Within r2SCAN+rVV10, In2Te2Se [No. 9] is found to have a one-dimensional r.m.s. amplitude of vibration of indium atoms at 0 K of 0.045 Å, a one-dimensional r.m.s. amplitude of vibration of tellurium atoms at 0 K of 0.043 Å and a one-dimensional r.m.s. amplitude of vibration of selenium atoms at 0 K of 0.053 Å.

SmCsSiS4 [No. 19] was studied in r2SCAN+rVV10, where its one-dimensional r.m.s. amplitude of vibration of cesium atoms at 0 K equals 0.051 Å, its one-dimensional r.m.s. amplitude of vibration of samarium atoms at 0 K equals 0.038 Å, its one-dimensional r.m.s. amplitude of vibration of silicon atoms at 0 K equals 0.049 Å and its one-dimensional r.m.s. amplitude of vibration of sulfur atoms at 0 K equals 0.055 Å.

Sr2BiAlSe5 [Cmc21] was studied in r2SCAN+rVV10, where its one-dimensional r.m.s. amplitude of vibration of strontium atoms at 0 K equals 0.047 Å, its one-dimensional r.m.s. amplitude of vibration of bismuth atoms at 0 K equals 0.036 Å, its one-dimensional r.m.s. amplitude of vibration of aluminum atoms at 0 K equals 0.053 Å and its one-dimensional r.m.s. amplitude of vibration of selenium atoms at 0 K equals 0.045 Å.

ZnCd4O5 [No. 79] was studied in r2SCAN, where its one-dimensional r.m.s. amplitude of vibration of cadmium atoms at 0 K equals 0.036 Å, its one-dimensional r.m.s. amplitude of vibration of zinc atoms at 0 K equals 0.045 Å and its one-dimensional r.m.s. amplitude of vibration of oxygen atoms at 0 K equals 0.061 Å.

Within r2SCAN+rVV10, C6O3N6 [P63/m] is found to have a one-dimensional r.m.s. amplitude of vibration of carbon atoms at 0 K of 0.064 Å, a one-dimensional r.m.s. amplitude of vibration of oxygen atoms at 0 K of 0.073 Å and a one-dimensional r.m.s. amplitude of vibration of nitrogen atoms at 0 K of 0.078 Å.

Within r2SCAN, Na3GdC3O9 [No. 40] is found to have a one-dimensional r.m.s. amplitude of vibration of sodium atoms at 0 K of 0.067 Å, a one-dimensional r.m.s. amplitude of vibration of gadolinium atoms at 0 K of 0.032 Å, a one-dimensional r.m.s. amplitude of vibration of carbon atoms at 0 K of 0.054 Å and a one-dimensional r.m.s. amplitude of vibration of oxygen atoms at 0 K of 0.065 Å.

cation-ordered orthorhombic zinc titanium nitride was studied in r2SCAN, where its one-dimensional r.m.s. amplitude of vibration of zinc atoms at 0 K equals 0.042 Å, its one-dimensional r.m.s. amplitude of vibration of titanium atoms at 0 K equals 0.038 Å and its one-dimensional r.m.s. amplitude of vibration of nitrogen atoms at 0 K equals 0.053 Å.

Within r2SCAN, AgGe2As3 [Cc] is found to have a one-dimensional r.m.s. amplitude of vibration of silver atoms at 0 K of 0.048 Å, a one-dimensional r.m.s. amplitude of vibration of germanium atoms at 0 K of 0.043 Å and a one-dimensional r.m.s. amplitude of vibration of arsenic atoms at 0 K of 0.043 Å.